Simulation summary

| crystal | theory | remark | high-frequency (clamped-ion) inverse interface capacitance [m²/F] | additional equivalent oxide thickness (EOT) with clamped ions [Å] |
|---|---|---|---|---|
| ferroelectric orthorhombic HfO2(100)/cubic TiC(100) interface | r2SCAN+rVV10 | an idealized interface; this method failed its lab check | 1.5 | 0.5 |